LAK gives C2 N3 Nb2 Ti3 (Imm2, #44) a density of states N(E) averaged over approximately EF ± 0.2 eV of 0.393 states/eV per atom.